First-principles data

According to r²SCAN+rVV10, a free-standing HfO$_2$ slab (parent phase: polar orthorhombic Pca21, orientation: (011), cation layers: 6) (polar along c, each face carrying 3 H$_2$O per 37 Å² cell, with 1 H⁺ fewer on the positive face and 1 more on the negative face) (remark: not checked against measurements) has an average cation Bader charge in cation layer 1 (counted from the positive polar surface) of 2.66 e, an average cation Bader charge in cation layer 2 (counted from the positive polar surface) of 2.67 e, an average cation Bader charge in cation layer 3 (counted from the positive polar surface) of 2.66 e, an average cation Bader charge in cation layer 4 (counted from the positive polar surface) of 2.66 e, an average cation Bader charge in cation layer 5 (counted from the positive polar surface) of 2.67 e and an average cation Bader charge in cation layer 6 (counted from the positive polar surface) of 2.65 e.
According to r²SCAN+rVV10, a free-standing Hf$_{0.5}$Zr$_{0.5}$O$_2$ slab (parent phase: polar orthorhombic Pca21, orientation: (101), cation layers: 8) (polar axis [001], Hf planes alternating with Zr planes, adsorbed F⁻ (positive face) and H⁺ (negative face), each at a coverage of 1 per 37 Å²) (remark: not checked against measurements) has an average cation Bader charge in cation layer 1 (counted from the positive polar surface) of 2.62 e, an average cation Bader charge in cation layer 2 (counted from the positive polar surface) of 2.66 e, an average cation Bader charge in cation layer 3 (counted from the positive polar surface) of 2.67 e, an average cation Bader charge in cation layer 4 (counted from the positive polar surface) of 2.67 e, an average cation Bader charge in cation layer 5 (counted from the positive polar surface) of 2.67 e and an average cation Bader charge in cation layer 6 (counted from the positive polar surface) of 2.67 e.
According to r²SCAN+rVV10, a free-standing ZrO$_2$ slab (parent phase: polar orthorhombic Pca21, orientation: (101), cation layers: 8) (polar axis c, in-plane lattice relaxed, with areas as cut, with 1 × (OH⁻ added on the positive face and H⁺ added on the negative face) per 37 Å² cell) (remark: not checked against measurements) has an average cation Bader charge in cation layer 1 (counted from the positive polar surface) of 2.62 e, an average cation Bader charge in cation layer 2 (counted from the positive polar surface) of 2.66 e, an average cation Bader charge in cation layer 3 (counted from the positive polar surface) of 2.68 e, an average cation Bader charge in cation layer 4 (counted from the positive polar surface) of 2.68 e, an average cation Bader charge in cation layer 5 (counted from the positive polar surface) of 2.68 e and an average cation Bader charge in cation layer 6 (counted from the positive polar surface) of 2.68 e.